DFT-HSE06 run on cassiterite (SnO2), Pt incorporated on the Sn sublattice (PtSn), charge +1, spin 1/2, about D2h symmetry, nucleus: O with 1 Pt at 1.94 Å and 2 Sn at 2.16 Å, 1.94 Å from the atom with the most spin, mean of 2 alike finished: net p spin on the atom (in its PAW sphere) = 0.172 electrons
optB88-vdW on rev-vdW-DF2 geometries run on bare MgO(100), ordered monolayer of the carboxylic acid C9H18O2 (R-COOH → RCOO* + H*, R = octyl, H* on a surface anion), 4.55 molecules per nm², 2 per cell (remark: this kind of calculation missed its lab check; such changes were mostly too negative) finished: change in work function on coating (the step in the vacuum level, with no band bending) = 1.00 eV
BEEF-vdW on rev-vdW-DF2 geometries run on bare Pt(111), ordered monolayer of the alkyne C8H6 (R-C≡CH → RCC* + ½ H2, R = phenyl), 5 molecules per nm², 2 per cell (remark: not checked against measurements) finished: work function of the uncoated surface = 5.91 eV
DFT-HSE06 run on polar orthorhombic HfO2 (Pca21), Ta–Al defect pair (TaHf–AlHf), charge -1, spin 1/2, about C1 symmetry, nucleus: Al with 6 O at 1.89 to 2.10 Å, part of the defect, 3.73 Å from the atom with the most spin (remark: the electron may be partly the host's own) finished: net spin on the atom (in its Voronoi cell) = 0.000 electrons
PBEsol on r²SCAN geometries run on Ti (P63/mmc), diffusion of interstitial Ru (remark: the same calculation in r2SCAN missed its lab check) finished: energy of the highest saddle above the substitutional guest = 1.57 eV
DFT-r2SCAN run on amorphous In-Zn oxide (In:Zn = 1:5), O atom (bonded to 1 In and 3 Zn; 3.78 Å from the defect) at interstitial H (charge +1; as a hydroxyl; nearest metals Zn at 2.3 Å, Zn at 2.3 Å, Zn at 2.6 Å, Zn at 2.6 Å and Zn at 2.7 Å) (remark: such values missed their lab check; a learned potential made the glass) finished: quadrupole coupling C_Q of ¹⁷O = 2.03 MHz, field-gradient asymmetry η = 0.14
LAK on r²SCAN geometries run on amorphous InGaZnO4 quenched at 3 K/ps, Ga atom (bonded to 4 O; 2.26 Å from the defect) at an O vacancy holding two H (charge +2; as one H on metal and a hydroxyl; the missing O was bonded to 2 In and 2 Zn; nearest metals In at 2.1 Å, In at 2.1 Å, Zn at 2.2 Å, Zn at 2.5 Å and Ga at 3.4 Å) (remark: such values missed their lab check; a learned potential made the glass) finished: quadrupole coupling C_Q of ⁷¹Ga = 21.4 MHz
DFT-r2SCAN run on a-In–Ga–Zn–O with cation ratio In:Ga:Zn = 5:1:3, O atom (bonded to 3 In; 2.27 Å from the defect) at interstitial H (charge -1; as H on metal; nearest metals Zn at 1.7 Å, In at 1.9 Å, In at 2.7 Å, In at 3.3 Å and Ga at 3.3 Å) (remark: not checked against measurements; a learned potential made the glass; usually not the lowest form at this charge; without the cell's charged background, about 0.2 eV higher per unit of positive charge; with the core hole its sign may differ) finished: initial-state O 1s binding-energy shift (relative to its element's mean in the defect-free film) = -0.77 eV, initial-state O 1s binding-energy shift (relative to the same atom without the defect) = -0.37 eV
rev-vdW-DF2 run on hydroxylated (0001) surface of α-Al2O3 at a bridging OH coverage of 15.3 nm⁻², band of the symmetric Hf-O stretch of O bonded to two Al and Hf (mixed with the Al-O stretch of O bonded to two Al and Hf; skeletal bend at Al bonded to six O; one mode per cell) at the reacting site after the step O-H* + O-Hf(OH)3* → (O)2Hf(OH)2* + H2O (earlier: HfCl4 binds at O-H and loses Cl as HCl, then H2O replaces the grafted group's Cl with OH, releasing HCl (three times)), 1.4 nm² cell (remark: not checked against measurements; the product may have lower forms) finished: infrared intensity (per cell, field normal to the surface) = 69 km/mol
r²SCAN+rVV10 run on Si(100)-(2×1), with one F on each dimer atom, etch step F2(g) → F (on a further Si) + F (on the site's own Si), with the surface's Si-Si (the named bond) parted (the first reaction of F2 near the Si-Si back bond of (*O)(*Si)(*SiF)SiF; O inserted in one of its back bonds), 1.18 nm² cell (remark: not checked against measurements) finished: adsorption energy before reaction (negative if bound) = -0.24 eV, reaction energy (from the separated reactants to the product) = -6.36 eV
HSE06 on r²SCAN geometries run on 0.781 at.% In-substituted Si (Fd-3m, impurity density 3.9×10²⁰ cm⁻³), periodic array of neutral dopants, at the undoped r2SCAN lattice, no spin-orbit coupling (remark: this method missed its lab check) finished: optical effective mass (undoped host with as many holes in rigid bands) = 0.350 m_e, unscreened plasma energy (undoped host with as many holes in rigid bands) = 1.23 eV
r²SCAN + Landauer transport run on O at the Σ7 (321)[-111] symmetric tilt grain boundary in fcc Ir, substituting for Ir, 3.62 solute atoms per nm² (remark: this method missed its lab check on pure metals' clean boundaries; may not be converged) finished: specific resistance added to the clean boundary's = 0.074 fΩ m², specific resistance = 0.829 fΩ m², mean electron reflection probability = 62.4 %, Landauer conductance per area = 0.7533 ×10¹⁵ S/m²